[r2SCAN+rVV10] a single Si adatom on bare Si(100), with buckled dimers (p(2×2)) (remark: probably depends on the cell's size): distance to the nearest Si atom (at the easiest hop's saddle) = 2.32 Å, height above the clean surface's outermost atom (at the easiest hop's saddle) = 0.92 Å, Bader charge (at the easiest hop's saddle) = 0.11 e, magnitude of its Hirshfeld spin moment (at the easiest hop's saddle) = 0.29 μB